scalar-relativistic r2SCAN run on free pair of neutral sodium and gold atoms, lowest electronic state found, relative to the separate atoms (remark: not checked against measurements) finished: interaction energy at a separation of 0.25 Å = 8281.0 eV, interaction energy at a separation of 0.3 Å = 5301.2 eV, interaction energy at a separation of 0.35 Å = 3566.2 eV, interaction energy at a separation of 0.4 Å = 2495.4 eV, interaction energy at a separation of 0.45 Å = 1789.4 eV, interaction energy at a separation of 0.5 Å = 1303.2 eV
transition-state theory on r2SCAN-D4//PBE0-D3(BJ) run on gas-phase reaction Zr(MeCp)2Me(OMe) + HF → Zr(MeCp)2F(OMe) + CH4 (remark: not checked against measurements; the reactants first form a complex; the barrier from the reactants' complex may be much higher) finished: log10 of the effective first-order rate constant in s⁻¹ for 100 Pa of coreactant at 200 °C = 3.7, log10 of the effective first-order rate constant in s⁻¹ for 100 Pa of coreactant at 300 °C = 3.5, log10 of the effective first-order rate constant in s⁻¹ for 100 Pa of coreactant at 400 °C = 3.3
r²SCAN run on substitutional N at the O site in a-InGaZnO with In:Ga:Zn = 3:1:2, charge 0, with N bonded to Ga at 1.86 Å, In at 2.10 Å, In at 2.22 Å (remark: a learned potential made the glass) finished: Bader effective charge of that N = -1.13 e
RPBE run on adsorbed titanium cluster of 6 atoms on clean TiC(100), lowest form found, unreacted with the surface (remark: the same calculation in r2SCAN+rVV10 missed its lab check; a larger cell may hold a lower, longer shape; rests on an intact structure that is metastable against reacting with the surface) finished: binding energy per atom relative to isolated adatoms (positive = bound) = 0.55 eV, formation energy per atom with respect to bulk metal = 0.69 eV, cluster binding energy per atom with respect to atoms in vacuum (> 0 if bound) = 4.12 eV, E_4 + E_2 − EN (adsorbed clusters, N the total number of atoms) = 0.84 eV, E_3 + E_3 − EN (adsorbed clusters, N the total number of atoms) = 0.68 eV